Computed values

[r²SCAN+rVV10] Cs₈I₆Pd (#139), (103) face: γ_surf = 0.2 J m⁻²
[r2SCAN] BCd₂O₅Tl (#10), (111) face: γ_surf = 0.7 J m⁻²
[r2SCAN] CsCl-type HfRu, (210) face: γ_surf = 2.8 J m⁻²
[r2SCAN] CuNd₃S₇Si (#173), (101̄2) face: γ_surf = 0.8 J m⁻²